Computed values

- BaVSe<sub>4</sub> (space group No. 2): r²SCAN (remark: the magnetic order is undecided) maximum local magnetic moment 1.41 μ_B, μ<sub>0M</sub> 0.02 T, absolute spin polarisation at the Fermi level 15 %
- Mg<sub>2</sub>VSe<sub>4</sub>F (space group No. 12): r2SCAN+rVV10 ρ<sub>calc</sub> 4.72 g/cm3, formation energy with respect to competing phases 151 meV atom⁻¹, atomization energy per atom 3.99 eV per atom, total density of states (TDOS) at E<sub>F</sub> 0.16 per eV per atom
- RbBaNbO<sub>4</sub> (space group No. 14): G0W0 with the Bethe-Salpeter equation (from r2SCAN) calculated optical band gap (G0W0-BSE) 5.73 eV, energy of the lowest-lying direct excitonic state at the G₀W₀+BSE level 5.73 eV, calculated excitonic binding energy entering the optical bandgap 0.92 eV
- Ag<sub>4</sub>Fe<sub>2</sub>Mo<sub>3</sub>O<sub>14</sub> (space group No. 160): r2SCAN+U average volume per atom 14.1 Å3/atom
- BaZnSbTe<sub>4</sub> (space group No. 7): r²SCAN ΔH<sub>f</sub> -0.76 eV per atom
- AgCuFeCrO<sub>4</sub> (space group No. 25): r2SCAN+U maximum local magnetic moment 3.97 μ_B, energetic preference for ferromagnetism over the lowest-lying alternative ordering -30.2 meV per magnetic atom
- MnFeF<sub>6</sub> (space group No. 15): HSE HSE06 mean altermagnetic band splitting 0.107 eV
- SnSi<sub>3</sub> (space group No. 5): r²SCAN total magnetic moment per atom 0.00 μ_B/atom